DFT results

| Compound | Symmetry | System | Method | Result |
|---|---|---|---|---|
| Mg$_6$Si$_2$NF | Fm$\bar{3}$m | +0.8% biaxial strain in the (111) plane | B3LYP | strain-induced change in total energy 0.850 meV/atom; mean in-plane stress (negative in compression) 1.154 GPa |
| SrCaP4 | C2 | - | r2SCAN | d$_{min}$(Ca–first shell) 2.864 angstrom; longest Ca bond length in the first coordination shell 3.183 angstrom |
| YLuSi2O7 | C2 | - | r2SCAN | enthalpy of formation -3.54 eV atom⁻¹ |
| SrCaSn$_2$O$_6$ | Pmn2$_1$ | - | SevenNet-0 (machine-learned potential) | enthalpy of formation -2.27 eV atom⁻¹ |